First-principles data

crystal, space group, case, observed, theory, remark, formation energy [eV/atom]
PbZnSTe, R3m, -, -, MACE-MPA-0 (machine-learned potential), -, -0.37
CdHgTe₂, P4/mmm, -, -, DFT (PBEsol), -, -0.16
NbW, Cmmm, -, -, DFT (PBE), -, -0.05
Zn₂GaAl₃O₈, Cm, -, -, r2SCAN+rVV10, doubtful: it includes the strain energy of another functional's geometry, -2.58
Sc₄GaN₅, Immm, -, -, DFT (PBEsol), -, -1.65
K₂AgSbS₄, Fddd, -, -, DFT (PBE), -, -0.60
CaZnO₂, R3m, "R3m configuration, 38% heteroatomic pairs", -, DFT (PBEsol), -, -2.16
Pt₃Ni₃Ge₂Si, Pm, -, -, DFT (PBE), doubtful: it includes the strain energy of another functional's geometry, -0.41
CoNi2Si6, P-3m1, -, -, AM05, doubtful: it includes the strain energy of another functional's geometry, -0.54
TiTaSi, Pnma, -, -, SCAN, doubtful: it includes the strain energy of another functional's geometry, -0.60
wurtzite gallium(III) nitride, -, -, formation enthalpy -37.7 kcal/mol (N2 equilibrium pressure), MS2, -, -0.44
hexagonal GST-147, P3̄m1, -, "formation enthalpy -135.32 kJ/mol (layered tetradymite-like, 298 K, silver-saturated, extrapolated from 455-505 K, EMF of galvanic cells)", rev-vdW-DF2, -, -0.12
GaB5N3P3, Amm2, -, -, rVV10, -, -0.01
Sb₂GaP₃, P6̄m2, -, -, MACE-MPA-0 (machine-learned potential), -, 0.20
WReSe₂Te₂, P6̄m2, -, -, DFT (PBEsol), doubtful: it includes the strain energy of another functional's geometry, -0.10
scandium aluminate, Imma, -, -, DFT (PBEsol), -, -3.30
MgNiCr₄O₈, F4̄3m, -, -, DFT (PBEsol), doubtful, -1.95
NaMnAs, P4/nmm, -, -, revPBE, -, -0.44
strontium zinc oxide, Pnma, -, -, MACE-MPA-0 (machine-learned potential), -, -2.22
ScGa₂N₃, P3m1, -, -, DFT (PBEsol), doubtful: it includes the strain energy of another functional's geometry, -0.93
Y4P2O3, P-6m2, -, -, r2SCAN meta-GGA, -, -2.70
ErNbMo₄, F4̄3m, -, -, DFT (PBEsol), -, 0.19
TaZr2C2Si, P3m1, -, -, PET-OMat-S (machine-learned potential), -, -0.79
HfZrSn2S4Se4, P3m1, -, -, PET-OMat-S (machine-learned potential), doubtful: it includes the strain energy of another functional's geometry, -0.93
CuSn₂, I4/mmm, -, -, RPBE, -, 0.15
B₄PSb₃, Amm2, -, -, DFT (PBE), -, 0.29
Sr₂ZrNbO₆, P4/mmm, -, -, DFT (PBEsol), -, -3.12
La2YAl3O9, P-3m1, -, -, vdW-DF-C09, doubtful: it includes the strain energy of another functional's geometry, -3.57
half-Heusler MgPtSb, -, -, -, DFT (PBEsol), -, -0.70
K₂ClBr, R3̄m, -, -, TPSS, -, -1.93
CaF2, Pmc21, -, "CaF2 (fluorite, Fm-3m): formation enthalpy -4.2425 eV/atom (298.15 K)", PBE+D3(BJ), -, -4.07
ZrTa₃Si₄, Pmm2, -, -, DFT-LDA, -, -0.36